## HfSn3Se6S2, sheet
DFT-r2SCAN results
conduction-band effective mass: 0.31 m_0

## Mo2Se3Te (Imm2), +3% biaxial strain in the (010) plane
MACE-MPA-0+D3(BJ) (machine-learned potential) results
strain energy Es: 18.56 meV per atom
average of the two in-plane principal stresses (tension taken as positive): 4.327 GPa

## Zn3S2Se (P3m1, No. 156), P3m1 order with 17% unlike pairs
HSEsol results
remark: doubtful: it includes the strain energy of another functional's geometry
energy per atom referenced to the P3m1-ordered phase with 33% unlike pairs: -0.177 meV per atom

## Sr3Fe2O5Br2 (I4/mmm, No. 139), +0.5% biaxial strain in the (001) plane
PBE+D3(BJ) results
remark: not the ground state
lattice strain Δd/d0 of the (001) planes: -0.698 %

## Hf3Zr2N5 (R-3m, No. 166), +2% uniaxial strain along [1-100]
DFT-r2SCAN results
lattice parameter c: 39.23 Å
calculated density: 11.05 g/cm³
mean nearest-neighbour distance: 2.249 Å
minimum first-shell coordination distance d_min of Zr: 2.313 Å
distance from Zr to its farthest first-shell neighbor: 2.342 Å
avg. transverse strain εT: -0.548 %

## MoAsI (P-6m2, No. 187)
rev-vdW-DF2 results
electronic density of states near the Fermi level (within about 0.2 eV): 0.961 states/eV per atom

## AlB3P4 (Pmm2, No. 25)
PBE+D3(BJ) results
V/N: 16.8 Å3/atom

## CsCNS (Pnma, No. 62), -1% biaxial strain in the (001) plane
DFT-PBEsol results
remark: doubtful
harmonic average of the effective mass of holes over crystal directions: 4.117 m_0

## InGa2Al2Sb5 (R3m, No. 160), +1% biaxial strain in the (0001) plane
DFT-PBE results
unit-cell parameter a: 4.502 Å
lattice parameter c: 54.40 Å
calculated density: 4.784 g/cm³
mean nearest-neighbour distance: 2.713 Å
minimum first-shell coordination distance d_min of Al: 2.689 Å
distance from Al to its farthest first-shell neighbor: 2.736 Å

## CuInC2O6 (R-3, No. 148), +2.25% biaxial strain in the (0001) plane
PBEsol+D3(BJ) results
V/N: 10.4 Å3/atom

## K4Na2Mn2O7 (P21/c, No. 14)
PBE+U results
maximum site-projected spin moment: 2.870 μB

## HfSiC2 (Cm, No. 8)
PET-OMAD-S (machine-learned potential) results
K0: 162 GPa

## Zn3Se2S (Imm2, No. 44)
DFT (LDA) results
heat of formation: -0.67 eV per atom

## nickel disilicide (Fm-3m, No. 225), +3% biaxial strain in the (001) plane
DFT (LDA) results
lowest optical-branch frequency at the BZ center (negative for an imaginary mode): 295.0 cm^-1

## Ru3Pd2Ge2Si3 (Cmmm)
MACE-MPA-0 (machine-learned potential) results
lowest optical-branch frequency at the BZ center (negative for an imaginary mode): -47.34 cm^-1

## SnMo3Se8 (Imm2)
GFN1-xTB (tight binding) results
electronic density of states near the Fermi level (within about 0.4 eV): 0.306 states/eV per atom

## HfSi2O6 (C222, No. 21)
DFT-PBE results
V/N: 17.1 Å3/atom

## HZO (Pmmn, No. 59), +1.6% biaxial strain in the (001) plane
GW (G0W0 from PBE) results
theoretical minimum direct band gap: 5.546 eV

## molybdenum monocarbide (P63/mmc, No. 194), on the lattice of MoN
DFT-r2SCAN results
electronic density of states near the Fermi level (within about 0.2 eV): 0.350 states/eV per atom
average electron speed at the Fermi level: 4.061 10⁵ m/s

## RbPbI2Br (P4/mmm, No. 123), at 3 GPa
DFT-PBE results
unit-cell parameter a: 6.115 Å
lattice parameter c: 5.710 Å
calculated density: 4.872 g/cm³
mean nearest-neighbour distance: 3.201 Å
minimum first-shell coordination distance d_min of I: 3.057 Å
distance from I to its farthest first-shell neighbor: 3.057 Å

## AlScTa2O8 (I-4, No. 82)
DFT-PBE results
heat of formation: -2.98 eV per atom

## Cs2GeSnBr2Cl4 (I4/mmm)
DFT-r2SCAN results
calculated density: 3.776 g/cm³
mean nearest-neighbour distance: 2.917 Å
unit-cell parameter a: 7.664 Å
lattice parameter c: 11.36 Å
mean distance d_avg of the 6 nearest atoms from the Ge site: 2.681 Å

## TiTaO4 (Cmmm)
DFT-r2SCAN results
remark: doubtful: it includes the strain energy of another functional's geometry
heat of formation: -3.15 eV per atom

## Y3In5N8 (Cmm2, No. 35)
DFT (LDA) results
remark: doubtful
harmonic average of the effective mass of holes over crystal directions: 0.509 m_0